crystal, functional, ΔE_v (film relative to the substrate) [eV], ΔE_c (film relative to the substrate) [eV]
Pnna BiTaO4(010) on F-43m BeS(110), r2SCAN+rVV10 with HSE06 band edges, 1.05, 1.19